Simulation summary

We ran r2SCAN meta-GGA on Rh2CoSn (I4/mmm) and found that its formation energy from the elements is -0.27 eV/atom.

When kesterite Cu2CdGeSe4 is calculated with r2SCAN meta-GGA, the formation energy from the elements is -0.40 eV/atom.

We ran PBE0 on Sr24Ca7NiO32 (R3m) and found that its formation energy from the elements is -2.75 eV/atom.

We ran r2SCAN+rVV10 on In2AlP3 (Imm2) and found that its formation energy from the elements is -0.47 eV/atom.